Calculated properties

DFT (LDA) gives TaTi₃ [I4/mmm, #139] a DOS near EF (about ±0.2 eV) of 1.651 states/eV per atom and an average band velocity magnitude at EF of 2.923 10⁵ m/s.
MN12-SX predicts that ScPtAu2 [P4/mmm] (on the lattice of ScPtPd2) has a DOS near EF (about ±0.2 eV) of 0.476 states/eV per atom and an average band velocity magnitude at EF of 4.852 10⁵ m/s.
WC predicts that B1 indium mononitride has a DOS near EF (about ±0.2 eV) of 0.047 states/eV per atom.
DFT-r2SCAN predicts that Ti6CoS2 [P-62m] (+5.4% shear strain between [0001] and [1-100]) has a DOS near EF (about ±0.2 eV) of 0.615 states/eV per atom, a total energy per atom referenced to zero strain of 13.03 meV atom⁻¹ and a σ_shear of 5.348 GPa.
AM05 predicts that Pb₅Bi₂OSe [P4/mmm, #123] (using the Ba₅Bi₂OSe cell parameters) has a DOS near EF (about ±0.2 eV) of 0.215 states/eV per atom.
DFT (LDA) gives BaPt3Cu2 [P6/mmm] (+1.2% uniaxial strain along [0001]) a DOS near EF (about ±0.2 eV) of 0.475 states/eV per atom, a total energy per atom referenced to zero strain of 1.246 meV atom⁻¹ and a uniaxial stress (tension positive) of 2.360 GPa.
r²SCAN+SOC gives La₃Al₄Ge₂ [C2/m, #12] a DOS near EF (about ±0.2 eV) of 0.356 states/eV per atom.
AM05 gives Ba₄Mg₃Cd [P4/mmm, #123] a DOS near EF (about ±0.2 eV) of 0.811 states/eV per atom.
AM05 gives Cu₂SnSb [P-6m2, #187] a DOS near EF (about ±0.2 eV) of 0.381 states/eV per atom.
HISS gives Ti₃NbFe₂ [P4/mmm, #123] a DOS near EF (about ±0.2 eV) of 0.336 states/eV per atom.
r²SCAN+SOC gives CeAg₃Bi₂ [P-3m1, #164] a DOS near EF (about ±0.2 eV) of 1.159 states/eV per atom, a maximum spin magnetic moment on a single atom of 0.998 μ_B and a largest single-atom μ_orb (magnitude) of 0.410 μ_B.
OFR2 predicts that PdPtNi4B2 [Amm2] has a DOS near EF (about ±0.2 eV) of 0.657 states/eV per atom.